Simulation summary

According to r²SCAN, LaY3O6 (lanthanum yttrium oxide) [No. 146] (+2.4% (0001) biaxial strain) has a hole mass (harmonic mean over directions) of 2.207 m_e.

According to GLLB-SC, HfSnSe4 [P-3m1] (+1.6% biaxial strain in the (0001) plane) has a hole mass (harmonic mean over directions) of 0.526 m_e.

According to GLLB-SC, Hf2Ti2S7Se [No. 8] has a hole mass (harmonic mean over directions) of 0.722 m_e.

According to DFT-LDA, Pb2TiSnO6 (lead titanium tin oxide) [No. 25] (+1.5% (001) biaxial strain) has a hole mass (harmonic mean over directions) of 0.569 m_e, an energy relative to the unstrained cell of 3.921 meV/atom and a mean in-plane stress, positive in tension of 3.353 GPa.

At the mBJ level, Mg3Ti2O7 (magnesium titanium oxide) [No. 36] shows a hole mass (harmonic mean over directions) of 1.317 m_e.

At the GGA-PBEsol level, Na6AsPS4Se4 [No. 1] (-1% (001) biaxial strain) shows a hole mass (harmonic mean over directions) of 0.811 m_e, an energy relative to the unstrained cell of 0.866 meV/atom and a mean in-plane stress, positive in tension of -0.458 GPa.

According to GLLB-SC, Ga3Al3AsP5 [No. 1] (at p = 1.5 GPa) has a hole mass (harmonic mean over directions) of 0.302 m_e.

According to r²SCAN, VNbO5 (vanadium niobium oxide) [No. 6] (+1.6% (001) biaxial strain) has a hole mass (harmonic mean over directions) of 2.042 m_e.